First-principles data

compound	space group	case	functional	remark	result
cesium calcium magnesium arsenide Cs$_2$CaMgAs$_2$	P$\bar{4}$m2	-	HSE06	-	average electron effective mass 0.19 m0
SrLi2SiTe4	I-42m	(001) in-plane biaxial strain of +2.4%	MACE-MPA-0 (machine-learned potential)	-	minimum optical phonon frequency ω$_{min}$ at the Γ point (imaginary modes negative) 38.23 1/cm
Zn$_2$Mg$_3$S$_3$Se$_2$	R3m	uniaxially strained by -1.5% along [1$\bar{1}$00]	r2SCAN	-	V/N 23 Å^3/atom
In$_2$PbBi$_2$ intermetallic	C2/m	-	mBEEF	doubtful: it includes the strain energy of another functional's geometry	formation energy per atom 0.0 eV/atom
potassium silver zinc sulfide KAgZnS$_2$	P2/c	at the lattice parameters of KAgCdS$_2$	LDA	-	calculated energy band gap 1.9 eV
francium thallium tantalum oxide FrTl$_2$TaO$_4$	I$\bar{4}$2m	-	HISS	-	calculated minimum direct energy gap 2.981 eV; reciprocal of the direction-averaged inverse hole effective mass 0.739 m0
strontium scandium oxide Sr$_3$Sc$_4$O$_9$	R$\bar{3}$	-	PBEsol	-	reciprocal of the direction-averaged inverse hole effective mass 1.137 m0; arithmetic mean of the Voigt and Reuss shear moduli 66.37 GPa; isotropic Young's modulus in the Voigt–Reuss–Hill (VRH) scheme 171.5 GPa; elastic stiffness coefficient c$_{11}$ 243.4 GPa; elastic stiffness coefficient c$_{12}$ 101.5 GPa
BiAg$_2$NaBr$_3$Cl$_3$	P1	-	PBEsol	-	B$_0$ 20 GPa
MoPt$_3$ intermetallic	I4/mmm	-	HSE06	-	formation energy per atom -0.3 eV/atom
ordered Ge$_{0.2}$Si$_{0.8}$C	I$\bar{4}$m2	-	GFN1-xTB (tight binding)	-	calculated energy band gap 2.0 eV
Y$_3$Rh$_2$Ag intermetallic	P4/mmm	-1.5% (001) biaxial strain	PBEsol	-	half-trace of the in-plane stress tensor (compression negative) -2.279 GPa
AgZnVS2O2	C2	-	r2SCAN	-	polycrystalline longitudinal sound velocity 3.450 km/s; v$_t$ (polycrystal) 1.895 km/s; Debye temperature from elastic constants 235.9 K